Computed values

At the MACE-MPA-0+D3(BJ) (machine-learned potential) level, 1T-HfSe2 in P-3m1 (-4.5% biaxial strain in the (0001) plane, other dimensions held) shows a lowest q = 0 optical phonon frequency ν_opt (minus sign if imaginary) of 141.7 cm-1.

At the PBE+D3(BJ) level, CuGaS2 in P4/mmm (-2.4% uniaxial strain along [001], other dimensions held) shows a lowest q = 0 optical phonon frequency ν_opt (minus sign if imaginary) of 59.96 cm-1.